Computed values

r²SCAN+rVV10 run on monoclinic ZrO2(-111) hydroxylated to 4.5 bridged OH groups/nm², surface O atom (bonded to 3 Zr, and to Si of the adsorbate; 0.9 Å below the adsorbate-free surface's top heavy atom) beside the adsorbed product of the step O-H* + SiH2Cl2 → O-SiH2Cl* + HCl, θ = 0.75 nm⁻² (remark: the product may have lower forms) finished: length of the shortest oxygen–zirconium bond = 2.23 Å, distance from O to its farthest bonded Zr neighbor = 2.44 Å, oxygen–silicon bond distance to the adsorbate = 1.72 Å